Simulation summary

| compound | case | functional | remark | result |
|---|---|---|---|---|
| m-ZrO2 | (C_O + Y_Zr) complex, charge +2, spin 1/2, on the O site with 3 Zr at a mean 2.09 Å, about C1 symmetry, nucleus: Zr with 7 O at 2.10 to 2.23 Å, 2.93 Å from the atom with the most spin | PBEsol on HSE06 geometries | the isotropic part is numerically unsure by about 3 MHz; the isotropic part lacks core polarization | isotropic ⁹¹Zr hyperfine coupling a -10.9 MHz |
| α-cristobalite SiO2(101) with 4.9 single silanols per nm² | band of the O-H stretch of weakly hydrogen-bonded OH bonded to Si (one mode per cell) at the reacting site before the step O-SiMe3* + MgCp2 → O-Mg(C5H5)* + Si(C5H5)Me3 (earlier: SiMe3(NMe2) binds at O-H and loses NMe2 as HNMe2), 1.6 nm² cell | PBEsol | such values missed their lab check in r2SCAN+rVV10 | harmonic wavenumber 3601 cm-1 |